Computed values

* orthorhombic Hf0.5Zr0.5O2 sandwiched between two TiN(111) electrodes, Hf atom (bonded to 1 H at 2.00 Å and 6 O at 2.06 to 2.48 Å; bonded to the added H; 2.7 Å into the orthorhombic Hf0.5Zr0.5O2 from the electrode's outer plane that the polarization points away from) at interstitial H (1.8 Å into the orthorhombic Hf0.5Zr0.5O2 from the electrode's outer plane that the polarization points away from) in a stack: r²SCAN ΔSCF (remark: atoms' shifts narrowly missed their lab check; one small model of the interface; the stack's own moments are left out; a final state screened by an electron from the metal, up to 1 eV under the poorly screened one; the oxide's binding energies are probably too high) difference of the Hf 4f binding energy from that of gaseous HfF4 (the solid's counted from the Fermi level, and the gas's from the vacuum level) -8.85 eV
* monoclinic HfO2(010) between Mo(110) electrodes with 5.6 more O per nm², Hf atom (bonded to 6 O at 2.03 to 2.29 Å; 2.2 Å from the defect's centre; 3.2 Å into the monoclinic HfO2(010) from the electrode's outer plane) at an O vacancy (4.3 Å into the monoclinic HfO2(010) from the electrode's outer plane) in a stack: r²SCAN ΔSCF (remark: atoms' shifts narrowly missed their lab check; one small model of the interface; a lower structure may be missing; the oxide's binding energies are probably too high) difference of the Hf 4f binding energy from that of gaseous HfF4 (the solid's counted from the Fermi level, and the gas's from the vacuum level) -8.91 eV